First-principles data

C$_{20}$H$_{14}$F$_{4}$O$_{4}$ (P-1, No. 2) by r²SCAN+rVV10 -> C24 -29.8 GPa, C25 0.0 GPa, C26 -0.8 GPa, C34 -7.8 GPa, C35 -3.5 GPa, C36 0.0 GPa
TlCu(SO4)(OH) (P21/m) by r²SCAN+rVV10 -> C46 -0.2 GPa
Sc$_{3}$As (Cmcm, No. 63) by r²SCAN -> C11 140 GPa, C12 43.7 GPa, C13 51.5 GPa, C22 117 GPa, C23 49.5 GPa, C33 145 GPa
Pt$_{6}$Ba$_{2}$GeB (R-3m, No. 166) by r²SCAN -> C11 148 GPa, C12 96.7 GPa, C13 124 GPa, C33 179 GPa, C44 41.9 GPa, C14 -8.7 GPa
CuNi$_{4}$Nb (F-43m, No. 216) by r²SCAN -> C11 335 GPa, C12 167 GPa, C44 120 GPa
ZnCu$_{4}$Sr$_{2}$Si$_{3}$ (P-4m2, No. 115) by r²SCAN -> C11 164 GPa, C12 24.6 GPa, C13 66.1 GPa, C33 128 GPa, C44 55.4 GPa, C66 33.2 GPa
GaRh$_{6}$Mg$_{5}$ (Immm, No. 71) by r²SCAN -> C11 242 GPa, C12 97.9 GPa, C13 77.1 GPa, C22 215 GPa, C23 100 GPa, C33 241 GPa
SrZnSnP$_{2}$O$_{8}$ (P-1, No. 2) by r²SCAN -> C44 27.1 GPa, C55 28.5 GPa, C66 31.0 GPa, C14 -5.8 GPa, C15 -24.4 GPa, C16 16.2 GPa